Crystal & Space group & Functional & Remark & Bulk modulus [GPa] \\
\hline
B1 yttrium arsenide & - & r²SCAN & - & 82 \\
tetragonal scandium hafnium niobium germanide Sc2HfNbGe2 & P-4m2 & MACE-MPA-0 (machine-learned potential) & - & 99 \\
rhombohedral magnesium mercury zinc sulfide Mg2HgZn2S5 & R3m & GGA-PBEsol & - & 65 \\
trigonal HgZn3SeTe3 & P3m1 & PET-OMat-S (machine-learned potential) & - & 41 \\
tetragonal copper bismuth selenide Cu3BiSe4 & I-42m & GGA-PBEsol & - & 68 \\
trigonal lanthanum lutetium sulfide La3LuS6 & P3m1 & GGA-PBEsol & - & 65 \\
tetragonal intermetallic In2PdNi & P4/mmm & vdW-DF2 & - & 73 \\
Mn2CoB2 & Cmmm & GGA-PBEsol & - & 234 \\
BGa3P3Sb & P3m1 & GGA-PBEsol & - & 80 \\
cubic intermetallic Rb2Pt & Fm-3m & MACE-MPA-0+D3(BJ) (machine-learned potential) & - & 11 \\
cubic intermetallic FeGaSn & F-43m & HSE & not the ground state; doubtful & 110 \\
orthorhombic cesium rubidium lithium fluoride CsRb2LiF4 & Imm2 & GGA-PBEsol & - & 29 \\
Ba2HfOS3 & Immm & HSE & - & 73 \\
tetragonal Y2SbO2 & I4/mmm & MACE-MPA-0 (machine-learned potential) & - & 89 \\
Al3InP2AsSb & P1 & PET-OMat-S (machine-learned potential) & - & 63 \\
cubic intermetallic HfTaMo2 & Fm-3m & GGA-PBEsol & - & 207 \\
orthorhombic strontium lead selenide SrPb4Se5 & Immm & GGA-PBEsol & - & 52 \\
monoclinic Cd5ZnS4Te2 & Cm & GGA-PBEsol & - & 54 \\
tetragonal barium thioaluminate & I422 & PET-MAD-S 1.6 (machine-learned potential) & - & 36 \\
AuZn2Ga & P4/mmm & HSE & - & 88 \\
rhombohedral intermetallic CoCuAl4 & R-3m & HSE & - & 107 \\
orthorhombic Ta2W2CN3 & Pmm2 & MACE-MPA-0 (machine-learned potential) & - & 383 \\
hexagonal Zr3NiAuCuAl3 & P-6 & PET-OMat-S (machine-learned potential) & - & 123 \\
LaRuCoB2 & I-4m2 & HSE & - & 130 \\